{"compound": "ordered NiGe0.25Si0.75", "space_group": "Amm2", "system": "Al(Si) defect (6-fold site), 16.7% Al", "method": "r2SCAN", "near-Fermi-level density of states (DOS, window half-width ≈ 0.4 eV) [states/eV per atom]": 0.216}
{"compound": "Ga2AsBi(11-20) slab", "space_group": "R3m", "system": "10.5 Å film", "method": "PBE", "conduction band minimum below the vacuum level [eV]": 3.99}
{"compound": "ordered Mg0.5Cd0.5S0.5Se0.5(11-20) slab", "space_group": "P3m1", "system": "4.2 Å film", "method": "r2SCAN", "conduction band minimum below the vacuum level [eV]": 3.36}
{"compound": "SrCu2As2(101) slab", "space_group": "I4/mmm", "system": "3.9 Å film", "method": "r2SCAN", "near-Fermi-level density of states (DOS, window half-width ≈ 0.2 eV) [states/eV per atom]": 0.310}
{"compound": "Li2ClF(110) slab", "space_group": "P4/mmm", "system": "11.8 Å film", "method": "AM05", "specific surface energy [J/m2]": -0.06}
{"compound": "ordered Al0.625In0.25Ga0.125As", "space_group": "I-4m2", "method": "r2SCAN+D3(BJ)-ATM", "E_f [eV per atom]": -0.52}
{"compound": "ordered TaW0.5Mo0.5P2", "space_group": "Amm2", "system": "As(P) defect (next to 1 Mo, 4 Ta and 1 W), 1 in 12", "method": "PBEsol", "ΔE_sub [eV]": 1.03}
{"compound": "NbGe2", "space_group": "P3_212", "system": "neutral Ge(Nb) defect, 27-atom cell", "method": "PBE", "average outward displacement of the defect's nearest neighbors [angstrom]": 0.057, "maximum displacement of a host atom from its unrelaxed position [angstrom]": 0.211}
{"compound": "In2AlN3", "space_group": "P3m1", "system": "Sn(Al) defect (site 2 of 2), 1 in 6", "method": "PBEsol", "lattice parameter along the a axis [angstrom]": 3.420, "c [angstrom]": 16.70, "doped-site bond distance d_avg, averaged over the 4 nearest neighbours [angstrom]": 2.183, "relative variation of the volume per atom [%]": 2.361}
{"compound": "zinc-blende InSb(110) slab", "space_group": "F-43m", "system": "9.2 Å film", "measured": "ionisation energy 4.77 eV (single crystal, (110) face, photoelectric threshold)", "method": "PBE", "IP [eV]": 4.54}
{"compound": "PbS", "space_group": "P63mc", "measured": "PbS (Fm-3m): formation enthalpy -100.4 kJ/mol (298 K)", "method": "PBE", "remark": "doubtful: it includes the strain energy of another functional's geometry", "E_f [eV per atom]": -0.49}
{"compound": "BaPbSn2S4", "space_group": "C2/m", "method": "PET-OMat-S (machine-learned potential)", "bulk elastic modulus [GPa]": 37}
{"compound": "In3SbBi2", "space_group": "Pmm2", "method": "PBEsol", "remark": "doubtful", "near-Fermi-level density of states (DOS, window half-width ≈ 0.4 eV) [states/eV per atom]": 0.290}
{"compound": "Zr2CS MAX phase", "space_group": "P63/mmc", "method": "vdW-DF-cx", "near-Fermi-level density of states (DOS, window half-width ≈ 0.4 eV) [states/eV per atom]": 0.214}
{"compound": "CaPtGa(010) slab", "space_group": "Pnma", "system": "4.4 Å film", "method": "PET-OMAD-S (machine-learned potential)", "specific surface energy [J/m2]": 0.85}
{"compound": "Cd4MgZnSe2Te4", "space_group": "P3m1", "method": "AM05", "calculated band-gap energy [eV]": 0.56}